First-principles data

formula	system	theory	remark	bond dissociation energy at 0 K [eV]
gas-phase dissociation ZnEt2(py) → ZnEt(py) + C2H5	py: pyridine	B2GP-PLYP-D3(BJ)//ωB97X-D3(BJ)	not checked against measurements	2.77
gas-phase dissociation SiMe3(OPh) → SiMe3 + OPh	-	PBE0-D3(BJ)//ωB97X-D3(BJ)	not checked against measurements	4.10
loss of NH$_2$ from CuCl(NH$_2$) to give CuCl in the gas phase	-	CCSD(T)//ωB97X-D3(BJ)	not checked against measurements	2.30
loss of OAc from Ru(OAc)$_2$ to give Ru(OAc) in the gas phase	-	B2GP-PLYP-D3(BJ)//ωB97X-D3(BJ)	not checked against measurements	4.49
the gas-phase dissociation CHF2CF2CHF2 → CHF2CF2CF2 + H	parent molecule: 1,1,2,2,3,3-hexafluoropropane	ωB97M-V//ωB97X-D3(BJ)	not checked against measurements	4.35
gas-phase dissociation Si(iPr)Cl3 → Si(iPr)Cl2 + Cl	-	B2GP-PLYP-D3(BJ)//ωB97X-D3(BJ)	not checked against measurements	4.74
gas-phase dissociation TiF4(py) → TiF3(py) + F	py: pyridine	PBE0-D3(BJ)//ωB97X-D3(BJ)	not checked against measurements	5.19
gas-phase dissociation ZnMe2(NH3) → ZnMe2 + NH3	-	B2GP-PLYP-D3(BJ)//ωB97X-D3(BJ)	not checked against measurements	0.25
gas-phase dissociation TaF4(OiPr) → TaF3(OiPr) + F	-	PBE0-D3(BJ)//ωB97X-D3(BJ)	not checked against measurements	5.94
CF$_3$OCF=CF$_2$ → CF$_2$OCFCF$_2$ + F (gas phase)	parent molecule: perfluoro(methyl vinyl ether)	B2GP-PLYP-D3(BJ)//ωB97X-D3(BJ)	not checked against measurements	5.32
gas-phase dissociation InMe2I → InMe2 + I	-	ωB97M-V//ωB97X-D3(BJ)	not checked against measurements	3.13
Br atom loss from gaseous NClBr to form NCl	-	ωB97M-V//ωB97X-D3(BJ)	not checked against measurements	1.36
loss of CO from RhBr(CO) to give RhBr in the gas phase	-	B2GP-PLYP-D3(BJ)//ωB97X-D3(BJ)	not checked against measurements	1.94
loss of NH$_3$ from LaCl$_3$(NH$_3$) to give LaCl$_3$ in the gas phase	-	r²SCAN-D4//ωB97X-D3(BJ)	not checked against measurements	1.20
H atom loss from gaseous SbHCl$_2$ to form SbCl$_2$	-	PBE0-D3(BJ)//ωB97X-D3(BJ)	not checked against measurements	2.50
the gas-phase dissociation HfFCl3 → HfCl3 + F	-	ωB97M-V//ωB97X-D3(BJ)	not checked against measurements	6.85
gas-phase dissociation TiCl3(OtBu) → TiCl3 + OtBu	-	B2GP-PLYP-D3(BJ)//ωB97X-D3(BJ)	not checked against measurements	4.54
loss of NO from Co(CO)$_2$(NO)(OH$_2$) to give Co(CO)$_2$(OH$_2$) in the gas phase	-	ωB97M-V//ωB97X-D3(BJ)	not checked against measurements; spin-contaminated	1.73
gas-phase dissociation InMe3(C2H4) → InMe2(C2H4) + CH3	-	r²SCAN-D4//ωB97X-D3(BJ)	not checked against measurements	2.33
Cl atom loss from gaseous InCl$_2$(NH$_2$) to form InCl(NH$_2$)	-	PBE0-D3(BJ)//ωB97X-D3(BJ)	not checked against measurements	3.78
gas-phase dissociation GaMe2(OEt) → GaMe(OEt) + CH3	-	CCSD(T)//ωB97X-D3(BJ)	not checked against measurements	3.24
gas-phase dissociation SnMe2(OH) → SnMe2 + OH	-	PBE0-D3(BJ)//ωB97X-D3(BJ)	not checked against measurements	2.80
gas-phase dissociation ZnEt(NiPr2) → ZnEt + NiPr2	-	ωB97M-V//ωB97X-D3(BJ)	not checked against measurements	3.07
gas-phase dissociation B(OEt)2 → B(OEt) + OEt	-	r²SCAN-D4//ωB97X-D3(BJ)	not checked against measurements; a structure keeps a stray imaginary mode	3.73